* O interstitial near SiO₂ on both polar faces of Al₀.₂₅Ga₀.₇₅N, 0.4 Å into the amorphous SiO2 from interface 2, the N face, (000-1), of Al0.25Ga0.75N against SiO2, bonded to 1 N + 1 Si at charge +1, bonded to 1 Al + 1 Ga + 1 Si at charge -2: DFT (r2SCAN) (remark: one site in one model; a metastable level in HSE06; not converged with the cell's size; the same calculation in HSE06 missed its lab check) transition level above valence band of Al0.25Ga0.75N (-1/-2) 2.18 eV
* near-interface H interstitial at Al₂O₃ on Al₀.₂₅Ga₀.₇₅N(0001), 2.4 Å into the Al0.25Ga0.75N from interface 2, the N face, (000-1), of Al0.25Ga0.75N against Al2O3, bonded to 1 N at charge +1, bonded to 2 Al + 1 Ga at charge -1: DFT (r2SCAN) (remark: one site in one model; a metastable level in HSE06; the same calculation in HSE06 missed its lab check) transition level above valence band of Al0.25Ga0.75N (0/-1) 1.39 eV
* Al dangling bond backed by three N, with the Al replaced by Si, near the Si₃N₄/polar Al₀.₂₅Ga₀.₇₅N interfaces, 0.7 Å into the Al0.25Ga0.75N from interface 1, the metal face, (0001), of Al0.25Ga0.75N against Si3N4: HISS (remark: one site in one model; the same calculation in HSE06 missed its lab check) transition level above valence band of Al0.25Ga0.75N (+1/0) 3.06 eV